In2GaAl3N6 in P3m1, P substituting for N (site 4 of 6), 1 in 18 by DFT-PBE → energy of substitution 2.2 eV
Au, Cu_Au, on 1 of 27 sublattice sites by r2SCAN+rVV10 → energy of substitution 0.0 eV
WSiC2 in P3m1, As_C (next to 4 Si), -0.5% biaxial strain in the (0001) plane (indexed on the ordered cell), 1 in 16 by DFT-PBEsol → energy of substitution 2.2 eV
ordered Ga0.25Al0.75N in P-43m, Zn_Al, on 1 of 12 sublattice sites by DFT-PBEsol → energy of substitution 4.4 eV
ordered CdTe0.5Se0.5 in P-4m2, In_Cd, on 1 of 16 sublattice sites by DFT-PBE (remark: doubtful) → energy of substitution 0.6 eV
NbWSTe3 in P3m1, Sb_Te (site 3 of 3), on 1 of 12 sublattice sites by r2SCAN+rVV10 → energy of substitution 0.8 eV
ordered MoS0.5Se1.5 in P3m1, I_Se (site 3 of 3), on 1 of 12 sublattice sites by PBE+D3(BJ) → energy of substitution 1.4 eV
ordered Ta0.5Nb0.5N in Imm2, S_N (next to 4 Nb and 2 Ta), on 1 of 16 sublattice sites by MACE-MPA-0 (machine-learned potential) → energy of substitution 2.2 eV
ordered GaSe0.5S0.5 in P-6m2, Zn_Ga (next to 1 Ga and 3 Se), on 1 of 16 sublattice sites by PBE+D3(BJ) → energy of substitution 1.0 eV
NaFeO2 in C2/m, Co substituting for Fe, 1 in 8 by DFT-PBEsol (remark: doubtful) → energy of substitution 0.5 eV
CaKCO₃F in P6̄m2, rubidium replacing potassium, 1 out of 4 by DFT (r2SCAN) → energy of substitution 0.1 eV
HfSTe in P3m1, I substituting for S, 1 in 9 by DFT (LDA) (remark: doubtful: it includes the strain energy of another functional's geometry) → energy of substitution 1.0 eV
HfMoAs2 in Imm2, Sb substituting for As (next to 2 Hf and 4 Mo), 1 in 18 by DFT-PBE (remark: doubtful: it includes the strain energy of another functional's geometry) → energy of substitution 1.0 eV
InCu3O2 in R-3m, Cd_In, on 1 of 4 sublattice sites by PW91 (remark: doubtful: it includes the strain energy of another functional's geometry) → energy of substitution 0.4 eV
ordered Cs0.5K0.5HF2 in I422, Ca_K, on 1 of 4 sublattice sites by SevenNet-0 (machine-learned potential) → energy of substitution -1.6 eV
TaTe4 in C2/c, Bi_Ta, on 1 of 6 sublattice sites by DFT (r2SCAN) (remark: doubtful: it includes the strain energy of another functional's geometry) → energy of substitution 2.1 eV